{"compound": "NdScSi", "space_group": "I4/mmm", "system": "neutral Nd vacancy, Nd-rich", "method": "r2SCAN", "remark": "ends as Sc on Nd's site beside a vacancy of Sc", "change in the non-4f part of the net moment [μ_B]": -2.6}
{"compound": "Pr2Ru2O7 pyrochlore", "system": "V_Ru[0], Ru-rich growth conditions", "method": "r2SCAN", "remark": "ends as Pr on Ru's site beside a vacancy of Pr", "change in the non-4f part of the net moment [μ_B]": 2}